Calculated properties

PET-MAD-S 1.6 (machine-learned potential) predicts that GaAl2B2N5 in Cm (remark: without LO-TO splitting) has a top optical phonon of 1015 cm-1.
vdW-DF-C09 gives beta-GaS in P63/mmc (+1.5% strain applied along the [0001] axis) an energy relative to the unstrained cell of 0.493 meV/atom and a uniaxial stress, positive in tension of 0.458 GPa.
PET-OMAD-S (machine-learned potential) gives SrMo2Si2C in P4/mmm a volume of 16.1 Å³/atom.
DFT-HSE06 predicts that La2NiZn in Amm2 (P = 3 GPa) has a calculated band gap of 0.00 eV.
DFT (LDA) predicts that 2H-BaNiO3 in P63/mmc (-1% strain applied along the [0001] axis) has a calculated smallest direct gap of 1.180 eV.
DFT-r2SCAN predicts that In4LiI5 in R-3m has an energy of formation of -0.78 eV/atom.
DFT-HSE06 predicts that Cu2ZnSnS4 in I-4 has a calculated smallest direct gap of 1.310 eV.
DFT-r2SCAN predicts that ScPdIn2 in P4/mmm has a mean Fermi velocity of 4.180 10⁵ m/s, a Drude plasma energy (mean over directions) of 4.873 eV, a Drude plasma energy (in the basal plane) of 4.696 eV, a Drude plasma energy (along c) of 5.208 eV, a resistivity times mean free path, ρλ (mean over directions) of 11.61 10⁻¹⁶ Ω m² and a resistivity times mean free path, ρλ (in the basal plane) of 11.14 10⁻¹⁶ Ω m².